| Formula | Space group | Case | Method | Remark | Result | observed |
|---|---|---|---|---|---|---|
| Ca3SiGe5 | R3 | -0.8% biaxial strain parallel to (0001) | PBE | - | electronic DOS in a window of about ±0.2 eV centered on the Fermi energy 0.117 states/eV per atom; strain energy per atom 1.183 meV per atom; average of the two in-plane principal stresses (tension taken as positive) -0.981 GPa | - |
| ZrSiC2 | P-6m2 | - | rSCAN | doubtful: it includes the strain energy of another functional's geometry | formation energy 0.4 eV atom⁻¹ | - |
| MgIn3 | P4/mmm | relaxed from Cmmm | PBE+D3(BJ) | doubtful | mean magnitude of the group velocity on the Fermi surface 9.384 10⁵ m/s | - |
| K2NiF4-type Ca2GeO4 | I4/mmm | at 5 GPa | HSE03 | - | calculated minimum direct energy gap 5.660 eV | - |
| wurtzite GaN | - | - | PBE | - | ε(0) 11 | static permittivity 9 (hexagonal, 298 K) |
| BeCdNF | P3m1 | at 5 gigapascals | PBEsol | - | volume per atom 13 Å³ per atom | - |
| ZrTiCo2Si4 | Pm | (100) biaxial strain, ε_∥ = +3%, ε_⊥ = 0 | PBE | - | electronic DOS in a window of about ±0.2 eV centered on the Fermi energy 0.553 states/eV per atom | - |
| wolframite-type GaTaO4 | P2/c | - | PBEsol | - | average electron effective mass 0.91 mₑ | - |